Simulation summary

Calculations on Pca2₁ HfO2 with Ga on 12.5% and Nb on 12.5% of the cation sites (σ = 0, Hf24Ga4Nb4O64 SQS (one configuration), monodomain, direction 1 = longest axis, direction 3 = +P defined from the fluorite structure) with r²SCAN+rVV10 (remark: not checked against measurements; functionals disagree widely) yield a piezoelectric constant e33 of -1.86 C/m².

Calculations on SiH2N(CH3)2(ads) → SiHN(CH3)2(ads) + H(ads) on NiSi(010) (Ni/Si termination, b < a < c) with rev-vdW-DF2 yield a Si-H distance in the transition state (breaking bond) of 2.54 Å, a magnitude of the transition state's imaginary frequency (rigid slab) of 253 cm-1, a net Bader charge on the adsorbate in the transition state of -0.27 e and a zero-point correction to the forward barrier of -0.07 eV.

Calculations on the ligand transfer O* + Hhfac → O-H* + hfac*, which hands hfac to a top Zn atom (originally bonded to 3 O) on clean (10-10) facet of wurtzite-structure ZnO (lateral cell area of 1.34 nm²) with r²SCAN+rVV10 (remark: the saddle covers only a later part of the step; the saddle may be that of another motion) yield a zero-point correction to the activation barrier (from the start of the path) of 0.00 eV and a zero-point correction to the transition-state energy (relative to the separated reactants) of 0.00 eV.

With transition-state theory on r²SCAN+rVV10 (no better than guessing on published processes), we obtain for the initial uptake of MoCl5 after the inhibitor acetone (100 Pa; a full layer wherever it stays) on bare Mo(110) versus amorphous SiO2 with 4.1 OH per nm² (precursor at 10 Pa) (remark: this method missed its lab check on sticking probabilities; first steps on ideal surfaces, not a film's selectivity; one patch of a glass that a learned potential made; the limits are for a further step that takes 1 s or no time; the slab has a lower form; this approach missed its lab check on selectivity; uptake on Mo(110) is rough; uptake on SiO2 may be too low) a lower limit of log10 of the uptake rate on Mo(110) over that on SiO2 (400 °C) of -1.7, a lower limit of log10 of the uptake rate on Mo(110) over that on SiO2 (550 °C) of -3.9, a upper limit of log10 of the uptake rate on Mo(110) over that on SiO2 (400 °C) of 1.8 and a upper limit of log10 of the uptake rate on Mo(110) over that on SiO2 (550 °C) of 2.2.

Calculations on the product complex of the gas-phase reaction Mo(N(CH3)2)4 + SiH3NHSiH3 → Mo(N(SiH3)2)(N(CH3)2)3 + HN(CH3)2 (singlet; second reactant: a molecular model of an imide bridge; surface modeled: silicon nitride) with ωB97X-D3(BJ) yield a H-N distance (bond that the reaction forms) of 1.01 Å and a H-N Mayer bond order (bond that the reaction forms) of 0.93.

Calculations on the gas-phase dissociative ionization e⁻ + AlH2(OtBu) → AlH2⁺ + OtBu + 2 e⁻ with ωB97M-V//ωB97X-D3(BJ) (remark: not checked against measurements) yield a thermochemical threshold energy at 0 K of 12.02 eV.

Calculations on Si–Si bond oxidation in SiH2(OH)-SiH2OH (Si cluster model) by aqueous HO2⁻ (3 additional explicit water molecules, 1 M etchant, stepwise oxidation) with LC-ωPBE-D3(BJ)/SMD//B3LYP-D4 (remark: this method missed its lab check) yield a Gibbs energy of the reactant complex relative to the separated reactants (25 °C) of -15.8 kJ/mol, a Gibbs energy of the first transition state relative to the separated reactants (Si-O forms, 25 °C) of 11.6 kJ/mol, a Gibbs energy of the intermediate relative to the separated reactants (adduct, 25 °C) of -5.8 kJ/mol, a Gibbs energy of the second transition state relative to the separated reactants (Si-O forms, Si-Si breaks, O-O breaks and H transfer, 25 °C) of 42.2 kJ/mol and a Gibbs energy of the product complex relative to the separated reactants (25 °C) of -578.3 kJ/mol.

Calculations on the gas-phase ion-pair formation e⁻ + furan → C4H3O⁺ (SMILES [c]1ccoc1) + H⁻ + e⁻ with B2GP-PLYP-D3(BJ)//ωB97X-D3(BJ) (remark: not checked against measurements) yield a thermochemical threshold energy at 0 K of 13.48 eV.

Calculations on an In atom (bonded to 5 O; 3.66 Å from the defect) at an O vacancy (charge +2; the missing O was bonded to 1 In and 3 Zn; nearest metals Zn at 2.2 Å, In at 2.2 Å, Zn at 2.4 Å, Zn at 2.5 Å and Zn at 3.3 Å) in amorphous InGaZnO4 with HSE06 on r²SCAN geometries (remark: such values missed their lab check, which had only other elements; a learned potential made the glass; the sign means little, as η is near 1) yield a quadrupole coupling C_Q of ¹¹⁵In of -206 MHz.

With r²SCAN ΔSCF on r²SCAN+rVV10 geometries, we obtain for a surface Ru atom (bonded to H and 9 Ru; level with the adsorbate-free surface's top heavy atom; one of 2 alike) beside reacted HexSH (split into C6H13S (on Ru) and H (on Ru)) on uncovered (0001) face of ruthenium (surface coverage 0.99 nm⁻²) (remark: its lab check passed, but had no case like this; other products may be lower) a core-level Ru 3d5/2 binding energy (from the Fermi level, calibrated to one measured line) of 279.65 eV, a core-level Ru 3d5/2 binding-energy shift (relative to the substrate's own line) of -0.34 eV, an initial-state part of the Ru 3d5/2 shift (relative to the substrate's own line) of -0.27 eV and a final-state (screening) part of the Ru 3d5/2 shift (relative to the substrate's own line) of -0.07 eV.

Calculations on Sb at the Si position in α-quartz silica (P3221) (charge 0, spin 1/2, about C1 symmetry, nucleus: Si with 4 O at 1.61 to 1.62 Å, 3.34 Å from the atom with the most spin) with hybrid DFT (HSE06) (remark: the isotropic part lacks core polarization) yield an isotropic ²⁹Si hyperfine coupling a of -13.9 MHz and an axial ²⁹Si hyperfine coupling b (A∥ = a + 2b) of -0.98 MHz.

Calculations on gaseous [WF5]2 with PBE0-D3(BJ) (remark: a ground state's spin is unsure) yield an energy of the broken-symmetry singlet relative to the triplet of 0.7 kJ/mol.

With r²SCAN+rVV10 on rescaled rev-vdW-DF2 geometries, we obtain for substitutional Mg at a site 4.1 Å below the Cu(111) surface (remark: the same calculation in rev-vdW-DF2 missed its lab check on pure metals) a substitution energy (Mg taken from solid Mg, Cu returned to solid Cu) of 0.09 eV.

Calculations on an O atom (neighbours In at 2.15 Å (which has 6 O), In at 2.18 Å (5 O), In at 2.23 Å (4 O), In at 2.43 Å (5 O); 2.9 Å from the defect) at an O vacancy (charge +1; the missing O was bonded to 3 In; nearest metals In at 1.9 Å, In at 2.0 Å, In at 2.9 Å, In at 3.6 Å and In at 3.7 Å) in amorphous In2O3 with LAK on r²SCAN geometries (remark: a learned potential made the glass; it may ionize in a larger cell; this form is never the stable one in HSE06) yield a net s spin on the atom (in its PAW sphere) of 0.005 electrons and a net p spin on the atom (in its PAW sphere) of 0.047 electrons.

Calculations on the solution equilibrium [Ga(H2O)6]^3+ + C2H6O2 <=> [Ga(C2H6O2)(H2O)4]^3+ + 2 H2O with water as the solvent (ligand, in any protonation state: ethylene glycol) with ωB97M-V/SMD//B3LYP-D4 with 12 explicit outer waters plus a DLPNO-CCSD(T) correction found without them (remark: the same calculation in ωB97M-V/SMD missed its lab check; the method's mean absolute error on like measurements is 2.3 log units) yield a log10 of the binding constant at 25 °C of -0.2.

Calculations on the reaction [I]* + Hf(NMe2)4 → NMe2* + [I]Hf(NMe2)3 (Hf(NMe2)4 = tetrakis(dimethylamido)hafnium) at a full inhibitor layer of iodoethane (bound by EtI → C2H4* + I* + ½ H2; 2.7 per nm²) on bare W(110) (1.48 nm² cell, gas at 10 Pa) with transition-state theory on optB88-vdW//r²SCAN+rVV10 (remark: not checked against measurements; an unconfirmed saddle; the separated products may be too high; with estimated vibrations) yield a log10 of the net rate per site in s⁻¹, ignoring competing reactions (150 °C) of -14.7, a log10 of the net rate per site in s⁻¹, ignoring competing reactions (250 °C) of -13.2 and a log10 of the net rate per site in s⁻¹, ignoring competing reactions (350 °C) of -12.1.